We ran r2SCAN+rVV10 on CoB in Pnma, orthorhombic and found that its theoretical density is 7.71 g/cm³, its energy relative to competing phases is -131 meV/atom, its cohesive energy (E$_{coh}$) is 5.95 eV/atom and its DOS at E$_{F}$ is 0.11 per eV per atom. When it is measured, the density is 7.323 g/cm³ (X-ray).
When CdBe$_{4}$Te$_{5}$ in I-4m2, tetragonal (start: r²SCAN) is calculated with GW (G0W0@r2SCAN), the calculated VBM–CBM gap is 2.92 eV.
We ran r2SCAN on Y2Pd3Ga4 in Cmce and found that its formation energy per atom is -0.80 eV/atom.
We ran HSE06 on Nd$_{2}$Mo$_{3}$O$_{12}$ in C2/c, monoclinic (remark: 4f levels left out) and found that its calculated direct gap E$_{g}$^dir is 4.97 eV and its bandgap calculated with spin–orbit coupling (SOC) is 4.97 eV.
We ran r2SCAN+rVV10 on La2NiGa10 in I4/mmm and found that its elongation of the crystal's equilibrium form is 1.05, its Wulff shape flatness is 1, its dominant facet family's share of the equilibrium crystal shape (ECS) area is 37 %, its area-averaged γ of the equilibrium crystal shape (ECS) is 1.105 J/m², its energy of formation for a particle 5 nanometres in size is -0.393 eV/atom and its sphericity of the Wulff shape is 0.95.
We ran r2SCAN on HfPt$_{2}$Ag in Pmmn, orthorhombic and found that its V/N is 16.7 Å^3/atom.
We ran r2SCAN on Ba$_{3}$Si$_{2}$As$_{4}$ in C2/c, monoclinic and found that its formation energy per atom is -1.00 eV/atom.
When Hf$_{5}$Ge$_{3}$ in P6$_{3}$/mcm, hexagonal is calculated with r2SCAN (remark: −1.50 eV and −1.35 eV on other faces), the energy of hydrogen adsorption with the regularized-restored SCAN (r²SCAN) functional is -1.67 eV.
We ran HSEsol on Ca7PtSn4Se16 in P-1 and found that its net magnetization is 0.00 Bohr magnetons per atom.
We ran r2SCAN on TaGe in Immm, orthorhombic and found that its B$_{0}$ is 172 GPa.
When the LiSrSb(013) surface in Pnma, orthorhombic is calculated with r2SCAN, the surface energy is 0.68 J/m².
We ran TASK on Sc3AlO6 in R-3 and found that its calculated direct–fundamental bandgap difference (TASK) is 0.07 eV.